A Zn atom (bonded to 5 O; 2.64 Å from the defect) at interstitial H (charge +1; as a hydroxyl; nearest metals Ga at 2.3 Å, Zn at 2.4 Å, Zn at 2.6 Å, In at 2.8 Å and In at 2.8 Å) in amorphous InGaZnO<sub>4</sub> was studied in HSE06 on r2SCAN geometries (remark: such values missed their lab check; a learned potential made the glass; includes a lasting rearrangement of the glass), where its ⁶⁷Zn NQCC (C_Q) equals 16.1 MHz.